| Formula | Symmetry | Case | Theory | Remark | Result |
|---|---|---|---|---|---|
| TiZnBi | - | slab model of the (001) surface, film thickness ca. 14 Å, Miller indices {001} in the underlying tetragonal lattice, As substitution at the outermost Bi positions | HSE06 hybrid DFT | - | electronic DOS in a window of about ±0.2 eV centered on the Fermi energy 0.410 states/eV per atom |
| ordered CuGa2S3I0.5Br0.5 | P1 | - | PET-OMAD-S (machine-learned potential) | - | volume per atom 21.5 Å3/atom |
| NbAu4 (1 0 1) | I4/mmm | film 8.6 angstroms in thickness | rev-vdW-DF2 | - | electronic DOS in a window of about ±0.2 eV centered on the Fermi energy 0.531 states/eV per atom |
| MgPd2As (0 0 1) | Cmcm | film 10.8 angstroms in thickness | r2SCAN meta-GGA | - | mean nearest-neighbour distance 2.544 Å; slab thickness between the outermost nuclei 9.750 Å; shortest interatomic distance d_min 2.445 Å |
| V6IrAl | Pm-3 | neutral Ir-on-Al antisite, 32-atom supercell, elemental reference states | LAK | doubtful: it includes the strain energy of another functional's geometry | energy of formation -1.35 eV |
| Sn2PtS5Se | Cm | 2D slab, 1 layer thick | PET-MAD-S 1.6+D3(BJ) (machine-learned potential) | - | cleavage energy 0.34 J/m² |
| ordered Sc8Se0.5S0.5 | P-62m | - | PET-MAD-S 1.6 (machine-learned potential) | - | volume per atom 22.9 Å3/atom |
| Nb2VAu2 | I4/mmm | neutral vanadium-on-Au antisite, 25-atom supercell, elemental reference states | r2SCAN+SOC | doubtful: it includes the strain energy of another functional's geometry | energy of formation 1.14 eV |
| CsMgBr3 | P6_3/mmc | - | r2SCAN meta-GGA | - | volume per atom 33.3 Å3/atom |
| CuSn2 | Pnma | (001) surface, 5.9 Å film | HSE06 hybrid DFT | - | calculated band gap 0.00 eV |
| Pd20Te7 | R-3 | Ni on the Pd site (site 3 of 4), 1/20 substitution | r2SCAN meta-GGA | - | electronic DOS in a window of about ±0.4 eV centered on the Fermi energy 0.450 states/eV per atom |
| NiGeO3 | R-3 | (0001) surface, 13.6 Å film | r2SCAN meta-GGA | - | ionisation energy 5.38 eV |
| Mo5Ge3C | P6_3/mcm | B on the C site, 1/4 substitution | GGA-PBEsol | - | electronic DOS in a window of about ±0.4 eV centered on the Fermi energy 0.736 states/eV per atom |
| KRb5Br6 | Cm | - | PET-OMAD-S+D3(BJ) (machine-learned potential) | - | bulk elastic modulus 17 GPa |
| Y8Pt3PSe4 | R-3m | neutral missing Se atom (site 2 of 2), 32-atom host supercell | r2SCAN meta-GGA | - | electronic DOS in a window of about ±0.4 eV centered on the Fermi energy 0.664 states/eV per atom |
| Co3Al3Si | R-3m | Bi on the Si site, 1/4 substitution | v2-sregTM | - | electronic DOS in a window of about ±0.4 eV centered on the Fermi energy 0.457 states/eV per atom; DOS spin polarization near EF 5.86 %; largest single-site spin moment (m_max) 0.544 μ_B |
| Sr8Te5Se | C2/m | - | GGA-PBEsol | - | formation enthalpy -1.48 eV/atom |
| AgCuInGaSe4 | I-4 | - | PBE0 | - | calculated largest energy gap near the Fermi level 1.583 eV; calculated ε(lowest unoccupied) − ε(highest occupied) 1.583 eV |
| TiAl3 | I4/mmm | Re on the Ti site (site 1 of 2), x_Re = 25% | LDA (VWN) | - | electronic DOS in a window of about ±0.4 eV centered on the Fermi energy 0.466 states/eV per atom |
| Mg2SiO4 | Fddd | (001) surface, 8.1 Å film | r2SCAN meta-GGA | - | electron affinity 3.11 eV |
| Ba3SrAg | Pm-3m | Pd on the Ag site, x_Pd = 25% | r2SCAN meta-GGA | - | electronic DOS in a window of about ±0.4 eV centered on the Fermi energy 1.103 states/eV per atom |
| Cu3Nb2O8 (0 0 1) | P-1 | film 5.8 angstroms in thickness | GGA-PBEsol | not the ground state | electronic DOS in a window of about ±0.2 eV centered on the Fermi energy 0.294 states/eV per atom; DOS spin polarization near EF -94.10 %; largest single-site spin moment (m_max) 0.381 μ_B |
| CdZn2S3 (0 1 0) | Cc | film 5.9 angstroms in thickness | PBEsol+D3(BJ) | - | ionisation energy 5.89 eV |
| TiPt2Zn2 | C2/m | (001) surface, 13.3 Å film | HSEsol | doubtful: it includes the strain energy of another functional's geometry | surface energy 1.51 J/m² |